{"formula": "bare Cu(111)", "case": "full inhibitor layer of CF3COOH (bound by CF3COOH → C2O2F3* + ½ H2), 1.48 nm² cell, 6.1 molecules per nm²", "xc": "rev-vdW-DF2//r2SCAN+rVV10", "remark": "r2SCAN+rVV10 missed its lab check on layers' densities and losses", "total reaction energy of the layer divided by its number of molecules [eV]": -0.62, "reaction energy of re-inserting the least stable molecule into the layer [eV]": -0.55}
{"formula": "pristine W(110)", "case": "full inhibitor layer of bis(dimethylamino)dimethylsilane (bound by SiMe2(NMe2)2 → SiC4H12N* + C2H6N*), 1.48 nm² cell, 1.3 molecules per nm²", "xc": "r2SCAN+rVV10", "remark": "this method missed its lab check on layers' densities and losses", "total reaction energy of the layer divided by its number of molecules [eV]": -3.12, "reaction energy of re-inserting the least stable molecule into the layer [eV]": -2.90}
{"formula": "amorphous SiO₂ with 4.1×10¹⁴ OH/cm²", "case": "full inhibitor layer of butanethiol (bound by BuSH + OH* → C4H9S* + H2O), 1.45 nm² cell, 3.4 molecules per nm²", "xc": "rev-vdW-DF2//r2SCAN+rVV10", "remark": "r2SCAN+rVV10 missed its lab check on layers' densities and losses; one patch of a glass that a learned potential made; the full layer is unfavourable at 200 °C and 100 Pa; the slab has a lower form; this layer may not form", "total reaction energy of the layer divided by its number of molecules [eV]": 0.32, "reaction energy of re-inserting the least stable molecule into the layer [eV]": 0.64}
{"formula": "pristine Mo(110)", "case": "full inhibitor layer of thiophene (bound by thiophene → C4H4S*), 1.54 nm² cell, 2.6 molecules per nm²", "xc": "optB88-vdW//r2SCAN+rVV10", "remark": "r2SCAN+rVV10 missed its lab check on layers' densities and losses; a denser layer of further products may form", "total reaction energy of the layer divided by its number of molecules [eV]": -3.90, "reaction energy of re-inserting the least stable molecule into the layer [eV]": -3.90}
{"formula": "amorphous Al₂O₃ with 7.2×10¹⁴ OH/cm²", "case": "full inhibitor layer of butanal (bound by butanal → C4H8O*), 1.11 nm² cell, 4.5 molecules per nm²", "xc": "ωB97M-V//r2SCAN+rVV10", "remark": "r2SCAN+rVV10 missed its lab check on layers' densities and losses; one patch of a glass that a learned potential made; the slab has a lower form; this layer may not form", "total reaction energy of the layer divided by its number of molecules [eV]": -0.84, "reaction energy of re-inserting the least stable molecule into the layer [eV]": -1.02}
{"formula": "pristine Ru(0001)", "case": "full inhibitor layer of hexamethyldisilazane (bound by SiMe3(NHSiMe3) → Si2C6H18N* + ½ H2), 1.57 nm² cell, 1.9 molecules per nm²", "xc": "r2SCAN+rVV10", "remark": "this method missed its lab check on layers' densities and losses", "total reaction energy of the layer divided by its number of molecules [eV]": -1.29, "reaction energy of re-inserting the least stable molecule into the layer [eV]": -1.21}